DFT results

Q: What does r²SCAN+rVV10 give for Gd-doped polar orthorhombic Hf0.5Zr0.5O2 (Pca2₁) with Gd on 6.25% of cation sites and charge-compensating vacancies on 1.56% of O sites ((111) film, +3% biaxial strain, one Hf15Zr15Gd2O63 SQS)?
A: The mean atomic charge of Gd from Bader analysis is 2.21 e, the mean atomic charge of Hf from Bader analysis is 2.73 e, the mean atomic charge of Zr from Bader analysis is 2.69 e and the mean atomic charge of O from Bader analysis is -1.36 e.

Q: What does r²SCAN+rVV10 give for antipolar orthorhombic (Pbca) ZrO2 with Gd on 6.25% of the cation sites and compensating vacancies on 1.56% of the O sites (clamped to the polar phase's (111) plane at -1% biaxial strain, in its own lowest orientation, one quasi-random Zr30Gd2O63 cell)?
A: The mean atomic charge of Gd from Bader analysis is 2.19 e, the mean atomic charge of Zr from Bader analysis is 2.68 e and the mean atomic charge of O from Bader analysis is -1.35 e.